Simulation summary

(101)-oriented alpha-cristobalite SiO2 with a silanol number of 4.9 OH/nm2 (all single silanols), reaction O-Sc(C5H5)2* + H2O → O-Sc(C5H5)(OH)* + CpH (co-reactant's ligand exchange; following O-H* + ScCp3 → O-Sc(C5H5)2* + CpH; the grafted Sc is bonded to one O and one OH of the surface), in-plane supercell area of 1.63 nm² | rev-vdW-DF2//r2SCAN+rVV10 (remark: not checked against measurements; includes a rearrangement of the surface) | adsorption energy prior to reaction (negative values indicate binding): -1.01 eV
clean β-Si3N4(0001), etch step CF4(g) → CF2 (on 1 N) + 2 F (each on 1 Si), with the surface's Si-N formed (CF4 breaking its C-F bond), surface area of 1.50 nm² per cell | rev-vdW-DF2//r2SCAN+rVV10 (remark: not checked against measurements; the surface is metastable, as it has a lower form) | pre-reaction adsorption energy, negative for a bound state: -0.23 eV | energy of reaction, separated reactants to product: -4.71 eV
Ge(100)-(2×1), with one F on each dimer atom, etch step (*Ge)GeF3 + HCl(g) → *GeH + GeClF3(g) (HCl breaking the last Ge-Ge back bond; once the site has reacted with 2 F2), 1.28 nm² cell | HSE06-D3(BJ)//r2SCAN+rVV10 (remark: not checked against measurements) | pre-reaction adsorption energy (negative = favorable): -0.34 eV | reaction energy ΔE at the most favourable site found (isolated reactants to isolated products): 0.11 eV
Si(100)-(2×1), with one Cl on each dimer atom, etch step ClF(g) → Cl (on the site's neighbour Si and a further Si) + F (on the site's own Si), with the surface's Si-Si parted, and Si-Cl formed (the first reaction of ClF near the Si-Si dimer bond of (*Si)2(*SiCl)SiCl), 1.18 nm² cell | RPBE//r2SCAN+rVV10 (remark: not checked against measurements) | pre-reaction adsorption energy (negative = favorable): 0.10 eV